We ran DFT (r2SCAN) on the (010) surface of TaFeGe (Pnma) (7.6 Å film) and found that its magnetic moment is 0.63 μ_B/atom.